First-principles data

a-InGaZnO4 model prepared by cooling at 3 K/ps, Zn atom (neighbours O at 1.89, 1.93, 2.09 and 2.23 Å; nearest metal Zn at 2.91 Å; 2.14 Å from the defect) at an O vacancy (charge +2; the missing O was bonded to 1 In, 1 Ga and 2 Zn; nearest metals Zn at 2.1 Å, Zn at 2.2 Å, Ga at 2.2 Å, In at 2.3 Å and Ga at 2.9 Å) by HSE06 on r²SCAN geometries (remark: such values missed their lab check; a learned potential made the glass) -> C_Q(⁶⁷Zn) -31.5 MHz, quadrupolar asymmetry parameter ηQ 0.59